[scalar-relativistic r2SCAN] free pair of neutral argon and gold atoms, most stable electronic state found, E = 0 for the dissociated atoms (remark: not checked against measurements): pair potential V(r) at r = 0.3 Å = 8229.3 eV, pair potential V(r) at r = 0.35 Å = 5537.9 eV, pair potential V(r) at r = 0.4 Å = 3837.5 eV, pair potential V(r) at r = 0.45 Å = 2717.1 eV, pair potential V(r) at r = 0.5 Å = 1970.8 eV, pair potential V(r) at r = 0.6 Å = 1108.6 eV
[scalar-relativistic ωB97M-V] free pair of neutral phosphorus and platinum atoms, most stable electronic state found, E = 0 for the dissociated atoms (remark: not checked against measurements; lacks spin-orbit coupling, which matters here): pair potential V(r) at r = 1 Å = 123.9 eV, pair potential V(r) at r = 1.1 Å = 75.63 eV, pair potential V(r) at r = 1.2 Å = 45.48 eV, pair potential V(r) at r = 1.3 Å = 26.44 eV, pair potential V(r) at r = 1.4 Å = 14.38 eV, pair potential V(r) at r = 1.5 Å = 6.726 eV
[scalar-relativistic MP2] an isolated pair of neutral B and Rh atoms, lowest electronic state found, relative to the separate atoms (remark: not checked against measurements): pair potential V(r) at r = 0.9 Å = 48.37 eV, pair potential V(r) at r = 1 Å = 24.74 eV, pair potential V(r) at r = 1.1 Å = 11.04 eV, pair potential V(r) at r = 1.2 Å = 3.006 eV, pair potential V(r) at r = 1.3 Å = -1.752 eV, pair potential V(r) at r = 1.4 Å = -4.543 eV
[scalar-relativistic PBE0] free pair of neutral nitrogen and cadmium atoms, most stable electronic state found, E = 0 for the dissociated atoms (remark: not checked against measurements): pair potential V(r) at r = 1.6 Å = 3.038 eV, pair potential V(r) at r = 1.8 Å = 1.023 eV, pair potential V(r) at r = 2 Å = 0.090 eV, pair potential V(r) at r = 2.2 Å = -0.166 eV
[scalar-relativistic PBE0] free pair of neutral carbon and cadmium atoms, most stable electronic state found, E = 0 for the dissociated atoms (remark: not checked against measurements): pair potential V(r) at r = 1 Å = 44.99 eV, pair potential V(r) at r = 1.1 Å = 28.82 eV, pair potential V(r) at r = 1.2 Å = 18.44 eV, pair potential V(r) at r = 1.3 Å = 11.60 eV, pair potential V(r) at r = 1.4 Å = 7.042 eV, pair potential V(r) at r = 1.5 Å = 3.999 eV
[scalar-relativistic LDA] free pair of neutral phosphorus and krypton atoms, most stable electronic state found, E = 0 for the dissociated atoms (remark: not checked against measurements): pair potential V(r) at r = 3 Å = 0.031 eV, pair potential V(r) at r = 3.25 Å = -0.041 eV, pair potential V(r) at r = 3.5 Å = -0.057 eV
[scalar-relativistic PBE0] free pair of neutral sulfur and bromine atoms, most stable electronic state found, E = 0 for the dissociated atoms (remark: not checked against measurements): pair potential V(r) at r = 0.5 Å = 1122.2 eV, pair potential V(r) at r = 0.6 Å = 622.9 eV, pair potential V(r) at r = 0.7 Å = 372.8 eV, pair potential V(r) at r = 0.8 Å = 239.0 eV, pair potential V(r) at r = 0.9 Å = 158.6 eV, pair potential V(r) at r = 1 Å = 105.5 eV
[scalar-relativistic ωB97M-V] free pair of neutral krypton and xenon atoms, most stable electronic state found, E = 0 for the dissociated atoms (remark: the same calculation in r2SCAN missed its lab check on noble gases' repulsion below 80 eV): pair potential V(r) at r = 1.3 Å = 92.43 eV, pair potential V(r) at r = 1.4 Å = 66.71 eV, pair potential V(r) at r = 1.5 Å = 48.98 eV, pair potential V(r) at r = 1.6 Å = 36.70 eV, pair potential V(r) at r = 1.8 Å = 21.28 eV, pair potential V(r) at r = 2 Å = 12.27 eV
[scalar-relativistic ωB97M-V] free pair of neutral sulfur and cesium atoms, most stable electronic state found, E = 0 for the dissociated atoms (remark: not checked against measurements): pair potential V(r) at r = 0.25 Å = 9119.4 eV, pair potential V(r) at r = 0.3 Å = 6065.6 eV, pair potential V(r) at r = 0.35 Å = 4095.9 eV, pair potential V(r) at r = 0.4 Å = 2872.4 eV, pair potential V(r) at r = 0.45 Å = 2089.8 eV, pair potential V(r) at r = 0.5 Å = 1569.8 eV
[scalar-relativistic LDA] free pair of neutral potassium and germanium atoms, most stable electronic state found, E = 0 for the dissociated atoms (remark: not checked against measurements): pair potential V(r) at r = 0.5 Å = 1148.4 eV, pair potential V(r) at r = 0.6 Å = 620.5 eV, pair potential V(r) at r = 0.7 Å = 366.1 eV, pair potential V(r) at r = 0.8 Å = 232.3 eV, pair potential V(r) at r = 0.9 Å = 153.3 eV, pair potential V(r) at r = 1 Å = 102.1 eV
[scalar-relativistic LDA] free pair of neutral argon and germanium atoms, most stable electronic state found, E = 0 for the dissociated atoms (remark: not checked against measurements): pair potential V(r) at r = 0.5 Å = 1114.2 eV, pair potential V(r) at r = 0.6 Å = 602.8 eV, pair potential V(r) at r = 0.7 Å = 352.1 eV, pair potential V(r) at r = 0.8 Å = 221.2 eV, pair potential V(r) at r = 0.9 Å = 145.6 eV, pair potential V(r) at r = 1 Å = 97.51 eV
[scalar-relativistic r2SCAN] free pair of neutral palladium and barium atoms, most stable electronic state found, E = 0 for the dissociated atoms (remark: not checked against measurements): pair potential V(r) at r = 0.35 Å = 9333.3 eV, pair potential V(r) at r = 0.4 Å = 6487.5 eV, pair potential V(r) at r = 0.45 Å = 4688.5 eV, pair potential V(r) at r = 0.5 Å = 3465.0 eV, pair potential V(r) at r = 0.6 Å = 1943.8 eV, pair potential V(r) at r = 0.7 Å = 1127.4 eV
[scalar-relativistic LDA] free pair of neutral argon and lanthanum atoms, most stable electronic state found, E = 0 for the dissociated atoms (remark: not checked against measurements): pair potential V(r) at r = 2 Å = 4.240 eV, pair potential V(r) at r = 2.2 Å = 1.861 eV, pair potential V(r) at r = 2.4 Å = 0.701 eV, pair potential V(r) at r = 2.6 Å = 0.185 eV, pair potential V(r) at r = 2.8 Å = -0.003 eV, pair potential V(r) at r = 3 Å = -0.054 eV
[scalar-relativistic LDA] free pair of neutral hydrogen and iron atoms, most stable electronic state found, E = 0 for the dissociated atoms (remark: not checked against measurements): pair potential V(r) at r = 1.2 Å = -1.846 eV, pair potential V(r) at r = 1.3 Å = -2.485 eV
[scalar-relativistic LDA] free pair of neutral scandium and mercury atoms, most stable electronic state found, E = 0 for the dissociated atoms (remark: not checked against measurements): pair potential V(r) at r = 0.3 Å = 9475.7 eV, pair potential V(r) at r = 0.35 Å = 6355.7 eV, pair potential V(r) at r = 0.4 Å = 4368.9 eV, pair potential V(r) at r = 0.45 Å = 3082.9 eV, pair potential V(r) at r = 0.5 Å = 2238.8 eV, pair potential V(r) at r = 0.6 Å = 1256.3 eV
[scalar-relativistic CCSD(T)] an isolated pair of neutral Ge and Ta atoms, lowest electronic state found, relative to the separate atoms (remark: not checked against measurements; lacks spin-orbit coupling, which matters here): pair potential V(r) at r = 1 Å = 176.2 eV, pair potential V(r) at r = 1.1 Å = 111.1 eV, pair potential V(r) at r = 1.2 Å = 70.58 eV, pair potential V(r) at r = 1.3 Å = 45.08 eV, pair potential V(r) at r = 1.4 Å = 28.87 eV, pair potential V(r) at r = 1.5 Å = 18.20 eV
[scalar-relativistic r2SCAN] free pair of neutral arsenic and rubidium atoms, most stable electronic state found, E = 0 for the dissociated atoms (remark: not checked against measurements): pair potential V(r) at r = 0.3 Å = 7878.6 eV, pair potential V(r) at r = 0.35 Å = 5305.2 eV, pair potential V(r) at r = 0.4 Å = 3702.2 eV, pair potential V(r) at r = 0.45 Å = 2638.6 eV, pair potential V(r) at r = 0.5 Å = 1943.0 eV, pair potential V(r) at r = 0.6 Å = 1093.1 eV
[scalar-relativistic PBE0] free pair of neutral germanium and lead atoms, most stable electronic state found, E = 0 for the dissociated atoms (remark: not checked against measurements; lacks spin-orbit coupling, which matters here): pair potential V(r) at r = 1.8 Å = 4.421 eV, pair potential V(r) at r = 2 Å = 0.488 eV, pair potential V(r) at r = 2.2 Å = -1.479 eV, pair potential V(r) at r = 2.4 Å = -2.163 eV
[scalar-relativistic MP2] free pair of neutral scandium and gold atoms, most stable electronic state found, E = 0 for the dissociated atoms (remark: not checked against measurements): pair potential V(r) at r = 1 Å = 155.4 eV, pair potential V(r) at r = 1.1 Å = 97.88 eV, pair potential V(r) at r = 1.2 Å = 61.95 eV, pair potential V(r) at r = 1.3 Å = 39.19 eV, pair potential V(r) at r = 1.4 Å = 24.69 eV, pair potential V(r) at r = 1.5 Å = 15.13 eV
[scalar-relativistic Hartree-Fock] free pair of neutral phosphorus and yttrium atoms, most stable electronic state found, E = 0 for the dissociated atoms (remark: not checked against measurements): pair potential V(r) at r = 1.8 Å = 3.953 eV, pair potential V(r) at r = 2 Å = 0.767 eV, pair potential V(r) at r = 2.2 Å = -0.606 eV
[scalar-relativistic CCSD(T)] free pair of neutral silicon and calcium atoms, most stable electronic state found, E = 0 for the dissociated atoms (remark: not checked against measurements): pair potential V(r) at r = 1 Å = 81.39 eV, pair potential V(r) at r = 1.1 Å = 52.87 eV, pair potential V(r) at r = 1.2 Å = 34.62 eV, pair potential V(r) at r = 1.3 Å = 23.06 eV, pair potential V(r) at r = 1.4 Å = 15.70 eV, pair potential V(r) at r = 1.5 Å = 10.93 eV
[scalar-relativistic Hartree-Fock] free pair of neutral bromine and tungsten atoms, most stable electronic state found, E = 0 for the dissociated atoms (remark: not checked against measurements): pair potential V(r) at r = 0.8 Å = 534.9 eV, pair potential V(r) at r = 0.9 Å = 333.6 eV, pair potential V(r) at r = 1 Å = 213.5 eV
[scalar-relativistic LDA] free pair of neutral vanadium and krypton atoms, most stable electronic state found, E = 0 for the dissociated atoms (remark: not checked against measurements): pair potential V(r) at r = 0.25 Å = 8755.5 eV, pair potential V(r) at r = 0.3 Å = 5738.0 eV, pair potential V(r) at r = 0.35 Å = 3977.3 eV, pair potential V(r) at r = 0.4 Å = 2714.5 eV, pair potential V(r) at r = 0.45 Å = 1907.5 eV, pair potential V(r) at r = 0.5 Å = 1386.2 eV
[scalar-relativistic MP2] free pair of neutral lithium and krypton atoms, most stable electronic state found, E = 0 for the dissociated atoms (remark: not checked against measurements): pair potential V(r) at r = 0.35 Å = 677.6 eV, pair potential V(r) at r = 0.4 Å = 501.1 eV, pair potential V(r) at r = 0.45 Å = 373.7 eV, pair potential V(r) at r = 0.5 Å = 280.8 eV, pair potential V(r) at r = 0.6 Å = 165.3 eV, pair potential V(r) at r = 0.7 Å = 104.1 eV
[scalar-relativistic PBE0] free pair of neutral ruthenium and mercury atoms, most stable electronic state found, E = 0 for the dissociated atoms (remark: not checked against measurements): pair potential V(r) at r = 1.5 Å = 33.92 eV, pair potential V(r) at r = 1.6 Å = 22.68 eV, pair potential V(r) at r = 1.8 Å = 9.652 eV, pair potential V(r) at r = 2 Å = 3.762 eV, pair potential V(r) at r = 2.2 Å = 1.332 eV, pair potential V(r) at r = 2.4 Å = 0.198 eV
[scalar-relativistic PBE0] free pair of neutral boron and manganese atoms, most stable electronic state found, E = 0 for the dissociated atoms (remark: not checked against measurements): pair potential V(r) at r = 1.4 Å = 0.722 eV, pair potential V(r) at r = 1.5 Å = -0.171 eV, pair potential V(r) at r = 1.6 Å = -0.864 eV
[scalar-relativistic ωB97M-V] free pair of neutral scandium and iodine atoms, most stable electronic state found, E = 0 for the dissociated atoms (remark: not checked against measurements): pair potential V(r) at r = 2 Å = 0.973 eV, pair potential V(r) at r = 2.2 Å = -1.744 eV, pair potential V(r) at r = 2.4 Å = -2.843 eV
[scalar-relativistic ωB97M-V] an isolated pair of neutral P and Ca atoms, lowest electronic state found, relative to the separate atoms (remark: not checked against measurements): pair potential V(r) at r = 0.15 Å = 10547.8 eV, pair potential V(r) at r = 0.2 Å = 6049.4 eV, pair potential V(r) at r = 0.25 Å = 3834.5 eV, pair potential V(r) at r = 0.3 Å = 2644.2 eV, pair potential V(r) at r = 0.35 Å = 1844.7 eV, pair potential V(r) at r = 0.4 Å = 1302.4 eV
[scalar-relativistic Hartree-Fock] free pair of neutral mercury and bismuth atoms, most stable electronic state found, E = 0 for the dissociated atoms (remark: not checked against measurements): pair potential V(r) at r = 1 Å = 436.3 eV, pair potential V(r) at r = 1.1 Å = 282.3 eV
[scalar-relativistic ωB97M-V] free pair of neutral indium and hafnium atoms, most stable electronic state found, E = 0 for the dissociated atoms (remark: not checked against measurements; lacks spin-orbit coupling, which matters here): pair potential V(r) at r = 1.1 Å = 170.3 eV, pair potential V(r) at r = 1.2 Å = 112.3 eV, pair potential V(r) at r = 1.3 Å = 74.95 eV, pair potential V(r) at r = 1.4 Å = 50.60 eV, pair potential V(r) at r = 1.5 Å = 34.37 eV, pair potential V(r) at r = 1.6 Å = 23.23 eV
[scalar-relativistic ωB97M-V] an isolated pair of neutral Se and Xe atoms, lowest electronic state found, relative to the separate atoms (remark: not checked against measurements): pair potential V(r) at r = 1.3 Å = 71.73 eV, pair potential V(r) at r = 1.4 Å = 49.09 eV, pair potential V(r) at r = 1.5 Å = 33.33 eV, pair potential V(r) at r = 1.6 Å = 22.42 eV, pair potential V(r) at r = 1.8 Å = 9.851 eV, pair potential V(r) at r = 2 Å = 4.170 eV
[scalar-relativistic MP2] free pair of neutral chlorine and iron atoms, most stable electronic state found, E = 0 for the dissociated atoms (remark: not checked against measurements): pair potential V(r) at r = 0.5 Å = 861.8 eV, pair potential V(r) at r = 0.6 Å = 499.4 eV, pair potential V(r) at r = 0.7 Å = 282.0 eV, pair potential V(r) at r = 0.8 Å = 158.1 eV, pair potential V(r) at r = 0.9 Å = 92.70 eV, pair potential V(r) at r = 1 Å = 57.72 eV